- amorphous InGaZnO4 of low density (5.24 g/cm³), O atom (bonded to 1 In, 1 Ga and 1 Zn at 1.83 to 2.07 Å), defect-free, quenched sample 5: r2SCAN meta-GGA (remark: such values missed their lab check; a learned potential made the glass) C_Q(¹⁷O) 5.01 MHz, EFG asymmetry parameter η 0.32